Calculated properties

Co<sub>2</sub>FeAl(110) (Fm-3m)/Ga<sub>2</sub>AsP(100) (P-4m2) [zincblende (110)] stack; r2SCAN+rVV10; shortest nearest-neighbor distance across the interface: 2.17 Å; interfacial dipole energy: 0.539 eV
V<sub>3</sub>Sb(111) (Pm-3n)/Ru(0001) (P6<sub>3</sub>/mmc) stack; r2SCAN+rVV10; ideal work of separation (W<sub>sep</sub>): 5.07 J m-2; shortest nearest-neighbor distance across the interface: 2.35 Å; Φ(V<sub>3</sub>Sb) − Φ(Ru): -1.26 eV
SnTe(100) (Fm-3m) on a SiC(100) (F-43m) substrate, lattice match 2; r2SCAN+rVV10 with HSE06 band edges; valence band offset E<sub>v</sub>(SnTe) − E<sub>v</sub>(SiC): 1.90 eV; conduction band offset E<sub>c</sub>(SnTe) − E<sub>c</sub>(SiC): -0.0704 eV
Pm-3m NiAl(110) on P63/mmc CaIn2P2(10-10); r2SCAN+rVV10 (remark: this method failed a lab check: work of separation); ideal work of separation (W<sub>sep</sub>): 0.942 J m-2
Pd<sub>5</sub>B<sub>2</sub>(100) (C2/c)/Bi<sub>2</sub>GeTe<sub>4</sub>(0001) (R-3m) stack; r2SCAN+rVV10 (remark: this method failed a lab check: work of separation); ideal work of separation (W<sub>sep</sub>): 1.30 J m-2
W(110) deposited on δ-MoN-structured MoN(10−10); r2SCAN+rVV10; separation work: 4.14 J m-2; work of adhesion (limited to the metal's work of cohesion): 4.14 J m-2; contact angle θ: 86.6 deg; film–substrate separation: 1.58 Å
amorphous La0.8Si0.2O1.37N0.15 on 4H-SiC; r2SCAN with hybrid band edges (remark: a learned potential made the glass; this method failed a lab check: barrier for electrons); electron injection barrier: 0.767 eV
Fm-3m PbTe(100) on Fm-3m KBr(100), fit 2; r2SCAN+rVV10 with HSE06 band edges; valence band offset E<sub>v</sub>(PbTe) − E<sub>v</sub>(KBr): 2.19 eV; conduction band offset E<sub>c</sub>(PbTe) − E<sub>c</sub>(KBr): -2.94 eV
vanadium chromium silicide VCrSi<sub>4</sub> (space group No. 3), (010) surface plane; DFT-r2SCAN; surface energy σ: 1.92 J m-2
In(101) (I4/mmm)/CoAl(110) (Pm-3m) stack; r2SCAN+rVV10; ideal work of separation (W<sub>sep</sub>): 2.23 J m-2; shortest nearest-neighbor distance across the interface: 2.61 Å; Φ(In) − Φ(CoAl): -0.955 eV
Ba<sub>4</sub>As<sub>2</sub>O(001) (I4/mmm) on a SrO(100) (Fm-3m) substrate, lattice match 2; r2SCAN+rVV10 with HSE06 band edges; valence band offset E<sub>v</sub>(Ba<sub>4</sub>As<sub>2</sub>O) − E<sub>v</sub>(SrO): 2.33 eV; conduction band offset E<sub>c</sub>(Ba<sub>4</sub>As<sub>2</sub>O) − E<sub>c</sub>(SrO): -1.31 eV
SrCaSn(100) (Pnma)/Al<sub>2</sub>O<sub>3</sub>(01-12) (R-3c) stack; r2SCAN+rVV10; ideal work of separation (W<sub>sep</sub>): 0.977 J m-2; shortest nearest-neighbor distance across the interface: 2.40 Å; interfacial dipole energy: -0.580 eV